We ran HSE06 ΔSCF on r2SCAN+rVV10 geometries on a surface Hf atom (bonded to 5 O and N, and to O of the adsorbate; 1.2 Å below the adsorbate-free surface's top heavy atom) beside reacted H2O (split into OH (on Hf) and H (on N)) on amine-functionalized monoclinic HfO2(001) bearing 3.8 bridging NH2 and 3.8 bridging OH groups per square nanometer (surface coverage 0.95 nm⁻²) (remark: its lab check passed, but had no case like this; the surface is metastable, as it has a lower form; other products may be lower; less sure for a transition metal in a compound) and found that its Hf 4f7/2 BE shift from the substrate signal is -0.03 eV.